Calculated properties

otherwise H-terminated Si(001)-(2×1) with rebonded SB steps, reaction Ge2H6(g) → Ge2H5* + H* (dissociative adsorption) at the two atoms of the upper terrace's last dimer (bare Si and bare Si), A = 4.73 nm² per surface cell / rev-vdW-DF2//r²SCAN+rVV10 (remark: not checked against measurements) / adsorption energy before reaction (negative if bound): -0.39 eV / reaction energy (from the separated reactants to the product): -2.39 eV
m-phase HfO$_2$ (P21/c) containing aluminum at 12.5% and tungsten at 6.25% of all cations, zero stress, one Hf$_{26}$Al$_4$W$_2$O$_{64}$ special quasirandom structure (SQS) / DFT-r2SCAN / mean static permittivity (at fixed strain): 19.6 / lowest principal static permittivity (at fixed strain): 15.0 / middle principal static permittivity (at fixed strain): 19.5 / highest principal static permittivity (at fixed strain): 24.3
amorphous oxide of In and Zn in the atomic ratio 1:1, In atom (neighbours O at 2.13, 2.14, 2.15, 2.15, 2.27 and 2.51 Å; nearest metal In at 3.24 Å; 2.68 Å from the defect) at interstitial H (charge +1; as a hydroxyl; nearest metals In at 2.6 Å, In at 2.7 Å, In at 2.7 Å, In at 2.8 Å and In at 2.9 Å) / LAK on r²SCAN geometries (remark: such values missed their lab check, which had only other elements; a learned potential made the glass) / quadrupole coupling C_Q of ¹¹⁵In: 224 MHz / field-gradient asymmetry η: 0.55
amorphous In-Ga-Zn oxide (In:Ga:Zn = 5:1:6), In atom (bonded to 6 O; to 5 O without the defect; 2.56 Å from the defect) at interstitial H (charge +1; as a hydroxyl; nearest metals In at 2.6 Å, In at 2.6 Å, Zn at 2.7 Å, Zn at 2.7 Å and In at 3.0 Å) / LAK on r²SCAN geometries (remark: such values missed their lab check, which had only other elements; a learned potential made the glass) / quadrupole coupling C_Q of ¹¹⁵In: 301 MHz
ferroelectric orthorhombic hafnia, complex formed by a magnesium dopant on a hafnium site and a missing oxygen atom, charge -1, spin 1/2, on the O site with 3 Hf at a mean 2.10 Å, about C1 symmetry, nucleus: O with 4 Hf at 2.10 to 2.32 Å, 2.2 Å from the atom with the most spin / PBEsol on HSE06 geometries (remark: the electron may be partly the host's own) / isotropic ¹⁷O hyperfine coupling a: -15.1 MHz / axial ¹⁷O hyperfine coupling b (A∥ = a + 2b): -4.30 MHz / quadrupole coupling eQVzz/h of ¹⁷O: -1.03 MHz / net spin on the atom (in its Voronoi cell): 0.071 electrons
(0001)-oriented GaN whose top Ga sites are 75% OH-covered and otherwise H$_2$O-covered, etch step *Ga + *OH + HCl(g) + H2O(g) → *Ga-Cl + H2O(g) + H2O(g) (HCl turning OH into H2O, with H2O as the proton's relay), surface area of 1.05 nm² per cell / transition-state theory on r²SCAN+rVV10 (remark: not checked against measurements; a barrierless path may exist; the polar slab has an unscreened field; the products lie above the transition state; the saddle may be that of another motion; the surface is metastable, as it has a lower form) / log10 of the rate constant of crossing the barrier in s⁻¹ (from an intermediate, 25 °C): 2.2 / log10 of the rate constant of crossing the barrier in s⁻¹ (from an intermediate, 250 °C): 6.9 / log10 of the rate constant of crossing the barrier in s⁻¹ (from an intermediate, 600 °C): 9.5
Al/Ru-terminated RuAl(110) with O in a subsurface interstitial position, least tightly bound of 4 adsorbed O per cell (5.3 per nm²), incorporated at its most favorable site up to 2.15 Å into the slab, with the others kept on the surface / BEEF-vdW on rescaled rev-vdW-DF2 geometries (remark: the same calculation in rev-vdW-DF2 missed its lab check on pure metals) / energy relative to O on the surface: 1.66 eV
a (110) superlattice of perovskite SrTiO3 and CaTiO3, 1 and 3 cation planes in turn, stress-free, space group Pcc2, pseudocubic axes a ≤ b / DFT (LDA) (remark: not checked against measurements; the cell is polar, so this may be a frozen ferroelectric's response; omits the quantum motion that keeps real SrTiO3 non-polar) / ionic polarization from formal charges: 23.0 μC/cm²
a-HfSiO$_4$, reaction Si-O + HCl → Si-Cl + H-O of one molecule with one Si-O bond, bare site, d(Si–O) = 1.6 Å at one site picked for a low product energy, attacked Si coordination 4 O, leaving O coordination 2 Si, ∠ to bond 130° / r²SCAN+rVV10 (remark: a learned potential made the glass) / Bader charge of the attacked Si: 3.25 e / Bader charge of the leaving O: -1.63 e
reaction Si2H6* → 2 SiH3* on Co/Si-terminated CoSi(100) precovered with 0.6 iPr-dad per nm², 1.56 nm² cell, iPr-dad: 1,4-diisopropyl-1,4-diazabutadiene / rev-vdW-DF2 (remark: this method missed its lab check on clean surfaces' barriers) / reverse activation barrier from the separately adsorbed products: 1.21 eV / energy of the transition state relative to the gas-phase reactant: -1.67 eV
RuSi [Pm-3m], added Nb atom, having taken the site of one Si, which it pushed off / DFT-r2SCAN / magnetic moment of Nb: 0 μB / relaxation volume: 32.6 Å³ / shortest Nb-Si distance: 2.57 Å / shortest Nb-Ru distance: 2.65 Å
adsorbate-free Co(0001), reaction WF4* → WF3* + F* (further dissociation; following WF6 → WF5* + F* and then WF5* → WF4* + F*; the grafted W is bonded to five Co of the surface), A = 0.84 nm² per surface cell / r²SCAN+rVV10 (remark: not checked against measurements; a higher saddle may lie on the way) / activation barrier: 1.55 eV / reverse barrier: 0.22 eV
gas-phase ligand-exchange reaction WO(CH$_3$)Cl$_3$ + Al(CH$_3$)$_3$ → WO(CH$_3$)$_2$Cl$_2$ + Al(CH$_3$)$_2$Cl / ωB97M-V//ωB97X-D3(BJ) (remark: not checked against measurements; DFT didn't confirm the whole path) / transition-state enthalpy at 298 K (relative to the separated reactants, singlet path, step 2 of 2): -32.2 kJ/mol
(001)-oriented polar orthorhombic Hf$_{0.5}$Zr$_{0.5}$O$_2$ film (space group Pca2_1) between two short-circuited IrAl(110) electrodes, 8 cation planes thick, ordered alloy, CsCl-type IrAl strained to fit the film, abrupt single-domain model, polarization counted from cubic fluorite, polarized from bottom to top, with one O moved from the film's outermost layer into the electrode at the top interface, one per 79 Å², neutral cell, planes counted from the interface that the polarization points away from / r²SCAN+rVV10 (remark: not checked against measurements; an electrode reconstructed; the defect may be spread over several sites) / mean cation Bader charge in cation plane 7: 2.66 e / mean cation Bader charge in cation plane 8: 2.40 e
tausonite (STO), molybdenum dopant on a strontium site / DD-RSH-CAM (remark: a less sure level; not converged with the cell's size; less sure for a partly filled d or f shell) / transition level above valence band (+1/0): 3.89 eV / transition level below conduction band (+1/0): 0.38 eV
ScAl [Pm-3m], Be on Sc's site / DFT-r2SCAN / Bader charge of Be: 0.01 e / magnetic moment of Be: 0 μB / relaxation volume: -9.9 Å³ / shortest Be-Al distance: 2.59 Å